## tetragonal Ba₃Au₂O₄Br₂ in I4/mmm
rev-vdW-DF2 results
magnetization M: 0.00 Bohr magnetons per atom

## ZrI2 in P31m
r²SCAN+D3 results
density: 5.78 g/cm^3

## rhombohedral RbSc(CO₃)₂ in R3̄
r2SCAN results
bulk modulus B: 47 GPa

## orthorhombic strontium aluminum fluoride in Cmcm
r2SCAN results
magnetization M: 0.00 Bohr magnetons per atom

## SrCaMg2Si2 in P4mm, start: HSE06
GW (G0W0@HSE06) results
calculated energy gap: 0.55 eV

## tetragonal yttrium oxyiodide in P4/nmm
r2SCAN results
electronic dielectric permittivity ε_el (r2SCAN meta-GGA): 4.46

## tetragonal GdScBi in I4/mmm
r2SCAN results
volume: 27.8 A^3/atom

## rhombohedral Co₃Fe₂O₈ in R3̄m
r²SCAN+U results
enthalpy of formation: -1.21 eV/atom

## TiCoNi2 in P63/mmc
r2SCAN results
enthalpy of formation: -0.35 eV/atom

## tetragonal W₃BeB in P4/nmm
PBE results
enthalpy of formation: -0.16 eV/atom

## monoclinic Lu₄BiO₄I in P2/m
optB86b-vdW results
volume: 18.3 A^3/atom

## ScTi4Cl10 in P1
r²SCAN+U+rVV10 results
volume: 22.7 A^3/atom

## rhombohedral Co₃S₂ in R32
r2SCAN results
density: 6.07 g/cm^3
atomisation energy per atom: 4.18 eV/atom
total density of states (TDOS) at E_F: 0.535 per eV per atom

## KPbBi in Imm2
r2SCAN results
enthalpy of formation: -0.38 eV/atom

## Rb4PdZnSb2 in C2/m
r²SCAN with spin-orbit coupling results
E_inv (r2SCAN, negative for inverted bands): 1.29 eV

## tetragonal PdPt₈Pb in I4/mmm
r2SCAN results
bulk modulus B: 221 GPa

## CdCN2 in R-3m
an optimally tuned hybrid (PBE-based, with a spin-orbit correction) results
calculated difference between the minimum direct gap and the fundamental gap with the optimally tuned hybrid functional: 0.05 eV

## tetragonal HfTiTe in P4/nmm
r²SCAN+rVV10 results
calculated energy gap: 0.00 eV

## Sc4B5C11 in Pm
PBE results
density: 3.39 g/cm^3
atomisation energy per atom: 7.07 eV/atom
total density of states (TDOS) at E_F: 0.18 per eV per atom

## monoclinic CaO₄H₄(O₂) in C2/m
HSE06 results
calculated energy gap: 5.31 eV

## Zn2FeO3 in Imm2
r²SCAN+U results
calculated smallest direct band-gap energy E_g,dir: 0.14 eV

## monoclinic ordered CuSe₁.₅S₀.₅ in P2₁
r2SCAN results
magnetization M: 0.00 Bohr magnetons per atom

## cubic Ni₃RhBe₄ in Im3̄m
PBE results
magnetization M: 0.00 Bohr magnetons per atom

## tetragonal Tl₂ThCl₆ in I4/mmm
r²SCAN+rVV10 results
enthalpy of formation: -1.97 eV/atom

## rhombohedral LiSn₂P₂ in R3̄m
rev-vdW-DF2 results
enthalpy of formation: -0.26 eV/atom

## monoclinic MgFeGe₂O₆ in C2/c
r²SCAN+U results
site magnetic moment (max.): 3.46 μB
spontaneous magnetization: 0.00 T
magnetic energy difference ΔE = E_other − E_FM (lowest-energy other order): -2 meV per magnetic atom

## rhombohedral ThZrCo₄ in R3m
r2SCAN results
density: 10.23 g/cm^3
atomisation energy per atom: 5.14 eV/atom

## monoclinic CdMoBr₆ in C2
r²SCAN+rVV10 results
magnetization M: 0.25 Bohr magnetons per atom

## hexagonal BaAuAs in P6₃/mmc
r2SCAN results
volume: 27.6 A^3/atom

## rhombohedral ordered In₀.₅Ga₀.₅Te in R3m
r2SCAN results
volume: 34.6 A^3/atom

## hexagonal CsPd₃Pb₅ in P6/mmm
r2SCAN results
volume: 30.3 A^3/atom

## tetragonal lanthanum vanadate in P4/nbm, NM calculation
PBE results
density: 5.16 g/cm^3
atomisation energy per atom: 6.65 eV/atom